Calculated properties

| formula | system | method | largest Cl-B-N angle [degrees] | N-B-N angle [degrees] |
|---|---|---|---|---|
| gaseous BCl2(iPr-amd)⁻ | doublet, anion of: dichloro(N,N'-diisopropylacetamidinato)borane | ωB97X-D3(BJ) | 117 | 87 |